Simulation summary

When Cs5CuO2Te (space group P4/mmm) (at 1 GPa) is calculated with DFT-HSE06, the calculated band gap is 2.0 eV.
We ran DFT (LDA) on Sc3GeSe2 (space group Immm, #71) (+1.5% uniaxial strain parallel to [100]) and found that its calculated band gap is 0.0 eV.
We ran DFT-HSE06 on Ga3BP4 (space group Amm2, #38) and found that its calculated band gap is 1.6 eV.
We ran DFT-r2SCAN on In2Sc4C (space group I4/mmm, #139) and found that its calculated band gap is 0.0 eV.
When zinc-blende BeSe (space group F-43m) (at 10 GPa) is calculated with DFT (LDA), the calculated band gap is 2.3 eV. When BeSe (F-43m) at ambient pressure is measured, the band gap is 4.2 eV.
When RhSrKF6 (space group P312, #149) is calculated with r2SCAN+SOC, the calculated band gap is 2.5 eV.
We ran r2SCAN+rVV10 on CdLi2I4 (space group I-42m, #121) and found that its calculated band gap is 3.4 eV.
When Sb3GaSe2S2Te2 (space group Cm, #8) is calculated with HSE06+D3(BJ), the calculated band gap is 1.1 eV.
We ran DFT-PBEsol on Ru2SrGeAs (space group I4mm, #107) ((001)-plane biaxial strain: +1%) and found that its calculated band gap is 0.0 eV.
When Pd3Pt6ScY2 (space group C2/m, #12) is calculated with optB88-vdW, the calculated band gap is 0.0 eV.
When Al5P3As2 (space group R3m) (-1.2% biaxial strain in the (0001) plane) is calculated with r2SCAN-L, the calculated band gap is 1.5 eV.
When ordered AlSb0.6As0.4 (space group Cm, #8) (+2.25% (001) biaxial strain, out-of-plane dimension fixed) is calculated with DFT-r2SCAN, the calculated band gap is 1.4 eV.
We ran DD-RSH-CAM on ordered Na0.5Li0.5AlSe2 (space group I-4, #82) and found that its calculated band gap is 4.7 eV.
We ran DFT-HSE06 on ordered Si0.75Ge0.25O2 (space group Cc, #9) and found that its calculated band gap is 6.8 eV.
We ran DD-RSH-CAM on AlB3N4 (space group P-43m, #215) (at p = 8 GPa) and found that its calculated band gap is 5.9 eV.
We ran DFT (LDA) on LiBiW2O8 (space group I-4) and found that its calculated band gap is 2.9 eV.